Calculated properties

alpha2-Ti<sub>3</sub>Al, (0001) in-plane biaxial strain of -0.75% by DFT-PBE -> strain energy 1.900 meV atom⁻¹, mean biaxial stress (tension positive) -1.723 GPa
SnPtSe<sub>4</sub>, two-dimensional structure, +2% equibiaxial in-plane strain by DFT-r2SCAN -> strain energy 8.812 meV atom⁻¹, average in-plane stress (tensile positive) 1.745 N/m
Sr<sub>2</sub>SnTiO<sub>6</sub> [I4/m, no. 87], (100) in-plane biaxial strain of -0.5% by rigid-ion Morse (force field) (remark: doubtful) -> strain energy 0.655 meV atom⁻¹, mean biaxial stress (tension positive) -1.661 GPa
Ag2ClBr [Imma], +1.2% biaxial strain in the (001) plane by DFT-PBE -> strain energy 0.618 meV atom⁻¹, mean biaxial stress (tension positive) 0.426 GPa
Hf4ZrNbN6 [P3m1], -1.5% biaxial strain in the (0001) plane by DFT-r2SCAN (remark: doubtful) -> strain energy 8.010 meV atom⁻¹
HfCl<sub>4</sub> [P2/c, no. 13], [010], [001] shear strain component = +6.75% by PBE+D3(BJ) -> strain energy 4.488 meV atom⁻¹, shear stress τ 0.807 GPa
BN, two-dimensional structure, +1.5% equibiaxial in-plane strain by Tersoff (force field) -> strain energy 13.22 meV atom⁻¹, average in-plane stress (tensile positive) 5.043 N/m
LaFeNi4 [P-6m2], +2.4% biaxial strain in the (11-20) plane, other dimensions held by CHGNet 0.3.0 (machine-learned potential) -> strain energy 15.42 meV atom⁻¹, mean biaxial stress (tension positive) 6.746 GPa
anti-CdCl2-type Cs<sub>2</sub>O, (0001) in-plane biaxial strain of -1% by AM05 -> strain energy 0.701 meV atom⁻¹, mean biaxial stress (tension positive) -0.325 GPa
ordered MoS<sub>0.75</sub>Te<sub>1.25</sub> [Cm, no. 8], ε = -2.25% along [100], all other strain components zero by rev-vdW-DF2 -> strain energy 2.071 meV atom⁻¹, stress along the uniaxial loading direction (positive for tension) -1.294 GPa
BaGa2As2 [P21/c], -1.2% biaxial strain in the (001) plane by PET-OMat-S (machine-learned potential) -> strain energy 1.329 meV atom⁻¹, mean biaxial stress (tension positive) -0.662 GPa
La<sub>3</sub>YO<sub>6</sub> [Cm, no. 8], (001) in-plane biaxial strain of -2% by PET-OMat-S (machine-learned potential) -> strain energy 9.244 meV atom⁻¹, mean biaxial stress (tension positive) -4.802 GPa